crystal	symmetry	case	functional	result
Ru	P6$_{3}$/mmc	W impurity on the (0001) surface, unreconstructed, with the B step (close-packed, with a triangular microfacet), on the vicinal (01-19) surface with terraces 10.5 Å wide on average, between A and B steps in turn, one W per 8.1 Å of step, with W as an adatom on the terrace, in an hcp hollow	GGA-PBEsol	vertical distance above the unrelaxed terrace plane 1.68 Å; minimum W-Ru distance 2.34 Å
Cu	Fm$\bar{3}$m	Bi impurity on the (111) surface, unreconstructed, with the B step (close-packed, with a triangular microfacet), on the vicinal (332) surface with terraces 11.7 Å wide, one Bi per 7.6 Å of step, with Bi as an adatom on the terrace, in an fcc hollow	GGA-PBEsol	vertical distance above the unrelaxed terrace plane 2.03 Å; minimum Bi-Cu distance 2.58 Å
RuAl	Pm$\bar{3}$m	C atom adsorption on the (110) surface, unreconstructed, with the step along [1-11], on the vicinal (5 4 -1) surface with terraces 10.9 Å wide, one C per 10.3 Å of step, with C in the terrace's middle, bonded to 2 Ru of the terrace	GGA-PBEsol	vertical distance above the unrelaxed terrace plane 1.12 Å; minimum C-Ru distance 1.84 Å